Calculated properties

With HSE06, we obtain for N on O's site in amorphous InGaZnO4 (at an O site originally bonded to Ga at 1.91 Å, In at 2.14 Å, In at 2.26 Å, In at 2.33 Å) (remark: a learned potential made the glass; not checked against measurements, and a related check on crystals missed; one site in one model) a (+1/-1) level relative to the valence band maximum of 1.32 eV.